Computed values

Formula	Space group	Case	Method	Remark	Result
tetragonal ordered Hg$_{0.2}$Zn$_{0.8}$Te	No. 119	point defect Bi$_\text{Te}$ (site 1 of 3), 1 in every 25 substituted	r²SCAN	-	ΔE$_{sub}$ 2.17 eV
cubic ordered In$_{0.75}$Ga$_{0.25}$Se	No. 221	-	optB88-vdW	-	formation energy from the elements -0.48 eV/atom
NaSr3TaO6	R-3c	neutral Sr vacancy, 44-atom cell	r²SCAN	-	average outward displacement of the defect's nearest neighbors 0.170 Å; largest displacement of a host atom 0.407 Å
cubic ordered Mg$_{1.75}$Cd$_{0.25}$Si	No. 215	-	SCAN	-	V/N 21.0 Å³ per atom
monoclinic MgZn$_{3}$SeTe$_{3}$	No. 8	point defect Mg$_\text{i}$[0], 32-atom host supercell, chemical potentials taken from the elemental phases	HSE	doubtful: it includes the strain energy of another functional's geometry	formation energy 0.69 eV
hexagonal AuInBi	No. 186	-	r²SCAN	-	lattice parameter a 4.486 Å; c-axis lattice parameter 9.207 Å; mass per unit volume 10.78 g/cm³; mean nearest-neighbour (NN) spacing 2.853 Å; shortest interatomic distance 2.813 Å
In3P2As	Pmn21	(100) surface, 4.2 Å film	r2SCAN+D4+SOC	-	ionization potential 5.52 eV
NiPt	-	(001)-oriented slab, thickness ≈ 8 Å, Ru substituted for the outermost Ni	GAM	doubtful	DOS within ~0.2 eV of E$_{F}$ 1.061 states/eV per atom